Calculations on an O atom (bonded to 3 In and 1 Zn; 2.75 Å from the defect) at interstitial H (charge +1; as a hydroxyl; nearest metals Zn at 2.3 Å, In at 2.5 Å, In at 2.5 Å, In at 2.7 Å and In at 2.8 Å) in a-InZnO (In:Zn = 1:3) with HSE06 on r2SCAN geometries (remark: such values missed their lab check; a learned potential made the glass) yield a ¹⁷O quadrupolar coupling constant C_Q of -2.03 MHz.
Calculations on an O atom (bonded to 3 In and 1 Zn; 3.20 Å from the defect) at an O vacancy (charge 0; the missing O was bonded to 3 In; nearest metals In at 1.8 Å, In at 1.9 Å, In at 2.4 Å, Zn at 3.0 Å and In at 3.8 Å) in a-InZnO (In:Zn = 5:1) with LAK on r2SCAN geometries (remark: such values missed their lab check; a learned potential made the glass; the sign means little, as η is near 1) yield a ¹⁷O quadrupolar coupling constant C_Q of 0.99 MHz.
Calculations on Ru at the coincidence interface of Rh(111) with Si-terminated 3C-SiC(111) (one solute atom per 0.75 nm², matched at 4:3 surface cells, rotated by 30°, SiC strained by 0.7% and 0.7%) with RPBE (remark: the same calculation in r2SCAN missed its lab check; an idealized interface, with no sites tried inside the SiC; the conductor would break within itself first) yield a free-surface minus interface segregation energy per solute atom (Rice-Wang, negative = embrittling), with the solute on the Rh fracture surface of -0.10 eV.
With HISS, we obtain for an O vacancy near the interface of ZrO₂ on SiO₂ on Si(001) (d = 2.7 Å into a-SiO₂ from the second SiO₂–ZrO₂ interface (#3), site coordinated by 1 Si and 1 Zr) (remark: one site in one model; includes a wider rearrangement of the stack; the same calculation in HSE06 missed its lab check) a defect effective U parameter centered on charge state +1 of 0.27 eV.
With HSE06, we obtain for Ni on Zr's site in monoclinic ZrO2 (P21/c) (charge -1, spin 1/2, about C1 symmetry, nucleus: O with 3 Zr at 2.13 to 2.39 Å and 1 Ni at 2.19 Å, 2.19 Å from the atom with the most spin) a principal component of A(¹⁷O) with the smallest absolute value of -4.29 MHz, an oxygen-17 hyperfine interaction tensor eigenvalue with the middle absolute value of -8.68 MHz, an oxygen-17 hyperfine interaction tensor eigenvalue farthest from zero of -9.17 MHz and a core contribution to the ¹⁷O Fermi contact term of -2.13 MHz.
With ωB97M-V//ωB97X-D3(BJ), we obtain for Nb(OH)₂Cl₃ + H₂O → Nb(OH)₃Cl₂ + HCl (gas-phase protonolysis) a transmission coefficient κ (Eckart tunneling, highest TS, 100 °C) of 1.1, a transmission coefficient κ (Eckart tunneling, highest TS, 200 °C) of 1.1, a transmission coefficient κ (Eckart tunneling, highest TS, 300 °C) of 1.1 and a transmission coefficient κ (Eckart tunneling, highest TS, 400 °C) of 1.
With r2SCAN, we obtain for a Ga atom (bonded to 4 O; 3.94 Å from the defect) at an O vacancy holding one H (charge -1; as H on metal; the missing O was bonded to 1 Ga and 2 Zn; nearest metals Zn at 1.5 Å, Zn at 2.1 Å, Ga at 2.7 Å, Ga at 2.9 Å and Ga at 3.4 Å) in a-GaZnO (Ga:Zn = 1:1) (remark: not checked against measurements; a learned potential made the glass; metals trap two of the electrons; without the cell's charged background, about 0.2 eV higher per unit of positive charge; with the core hole its sign may differ) an initial-state chemical shift of the Ga 1s binding energy from its mean in the defect-free film of 0.05 eV and an initial-state Ga 1s core-level binding energy shift relative to the same atom in the defect-free structure of 0.02 eV.
Calculations on the reaction CH3CH(CH2)OH* → CH3C(CH2)OH* + H* on W(110) with rev-vdW-DF2 yield a TS C···H distance (bond cleavage) of 1.41 Å, a TS imaginary mode frequency with a frozen slab (absolute value) of 759 1/cm, a net atomic Bader charges summed over the adsorbate in the transition state of -0.70 e and a ΔZPE‡ (forward) of -0.17 eV.
Calculations on substitutional Si on the Y site next to substitutional Hf on the Y site in cubic yttria (charge -2, C1 symmetry, local vibrational mode: the only one found about its light atoms, mainly a stretch of O-Si) with HSE06 at r2SCAN's lattice (remark: its lab check passed, but had no case like this) yield a harmonic frequency of 676 1/cm.
Calculations on the reactant complex of the gas-phase ligand exchange Ti(N(CH3)2)3Cp + AlCl3 → Ti(N(CH3)2)3Cl + AlCpCl2 (calculated as a singlet) with PW6B95-D3(BJ)//ωB97X-D3(BJ) (remark: not checked against measurements) yield a H(298 K) − ΣH(free reactants, 298 K) of -183.1 kJ/mol.
Calculations on Al on La's site next to F on O's site in hexagonal La2O3 (P-3m1) (charge 0, spin 1/2, on the O site with 6 La at a mean 2.73 Å, about C1 symmetry, nucleus: La with 7 O at 2.33 to 2.74 Å, 3.86 Å from the atom with the most spin) with r2SCAN on HSE06 geometries (remark: the cell is far too small for this state; the isotropic part lacks core polarization) yield an isotropic HFCC for lanthanum-139 of 20.5 MHz and an anisotropic HF constant b of ¹³⁹La (defined by A∥ = a + 2b) of -0.36 MHz.
With r2SCAN ΔSCF on r2SCAN+rVV10 geometries, we obtain for a surface In atom (bonded to 3 P, and to O of the adsorbate; 0.2 Å below the adsorbate-free surface's top heavy atom) beside the adsorbed product of the step H2O → OH* + H* (H2O dissociates at a bond to H) on clean InP(110) (surface coverage 0.68 nm⁻²) (remark: its lab check passed, but had no case like this; the product may have lower forms) an In 3d5/2 chemical shift referenced to the substrate's own In 3d5/2 line of -0.34 eV, an initial-state part of BE(In 3d5/2) − BE(substrate In 3d5/2) of -0.72 eV and an In 3d5/2 core-level shift from the substrate line (final-state part only) of 0.38 eV.
With r2SCAN, we obtain for polar orthorhombic (Pca21) HfO2 with Sn on 6.25% of the cation sites ((111) film at 0% biaxial strain, one quasi-random Hf30Sn2O64 cell, uniform polarization reversal with the polar and spacer layers swapping roles) (remark: not checked against measurements) a ferroelectric switching barrier of 49.8 meV per formula unit, an E_reversed − E_initial (dopants fixed in place) of 0.0 meV per formula unit and a ferroelectric polarization P_s along c, half of the total reversal 2P_s of 50.2 μC/cm².
Calculations on the reaction O-WF5* + AcOH → O-WF4(OAc)* + HF (co-reactant's ligand exchange; following O-H* + WF6 → O-WF5* + HF; the grafted W is bonded to one O of the surface) on low-cristobalite SiO₂(101) carrying 4.9 single (Q³) SiOH groups per 100 Å² (computational cell spanning 1.63 nm^2) with HSE06-D3(BJ)//r2SCAN+rVV10 (remark: r2SCAN+rVV10 missed its lab check on barriers; a lower path may exist) yield an intrinsic activation energy (adsorbed state to transition state) of 1.17 eV, a transition-state energy relative to the separated reactants of 0.21 eV, a back-reaction barrier from the surface-bound products of 0.53 eV and an overall activation energy (maximum energy increase from any state to any later state, including desorption) of 1.17 eV.
Calculations on the reaction TiCpCl3* → TiCpCl2* + Cl* on Al-terminated γ-TiAl(110) precovered with 7.3 CH3 per nm² (periodic surface cell of 1.37 square nanometres) with harmonic transition-state theory on RPBE//rev-vdW-DF2 (remark: the surface itself rearranges; counts from the reactant's rearranged layer; any barrier to entering the layer is left out; may be too fast, as any rise to the separated fragments isn't counted) yield a common logarithm of the reaction probability per surface collision from the gas phase at 300 °C, layer blocking not included of -25.0.
With r2SCAN+rVV10, we obtain for one Br atom on free-standing graphene with a single C vacancy whose 3 rim atoms are replaced by N (at its deepest site) a perpendicular distance to the sheet mid-plane of 2.39 Å, a q_Bader(Br) of -0.23 e, a m_Br within the PAW augmentation sphere of 0.00 μ_B, a minimum interatomic distance d_min between guest bromine and the sheet's carbon of 2.18 Å, a maximum atomic displacement Δr_max within the membrane of 0.52 Å and a total m_spin of 0.00 μ_B.